Computed values

We ran DFT-r2SCAN on a neutral Zr vacancy in Li2MgZrSe4 (P2/m) (32-atom cell, from the pure elements) and found that its ΔEf is 8.37 eV. We ran DFT-PBEsol on a neutral K vacancy in KAlS2 (C2) (32-atom cell, from the pure elements) and found that its ΔEf is 3.70 eV. When a neutral Th-on-Ra antisite in RaThN2 (P63/mmc) (32-atom cell, from the pure elements) is calculated with mBEEF (remark: doubtful: it includes the strain energy of another functional's geometry), the ΔEf is -0.92 eV. When the point defect V_Mn^0 (site 1 of 2) in RuMn3S6 (#148) (30-atom cell, chemical potentials of the pure elements) is calculated with DFT-r2SCAN (remark: not the ground state; doubtful), the ΔEf is 3.03 eV. We ran DFT-PBEsol on the point defect V_Fe^0 in Mg2FeH6 (magnesium iron hydride) (#225) (36-atom cell, chemical potentials of the pure elements) (remark: doubtful) and found that its ΔEf is 6.62 eV. We ran DFT-r2SCAN on the point defect Sc_Al^0 in Sc2Pt3Al (#166) (24-atom cell, chemical potentials of the pure elements) and found that its ΔEf is 0.75 eV. We ran r²SCAN+D4 on the point defect Te_Ga^0 (site 2 of 3) in In5Ga3TeSe7 (#156) (48-atom cell, chemical potentials of the pure elements) (remark: doubtful: it includes the strain energy of another functional's geometry) and found that its ΔEf is 2.53 eV. We ran r²SCAN+SOC on a neutral Pd-on-Au antisite (site 2 of 2) in PdAu4Ag5 (P4/mmm) (40-atom cell, from the pure elements) (remark: doubtful: it includes the strain energy of another functional's geometry) and found that its ΔEf is -0.20 eV.